Calculated properties

When Mg3CdSe2Te2 (space group Pmmm) is calculated with r2SCAN, the volume is 24.1 Å³/atom.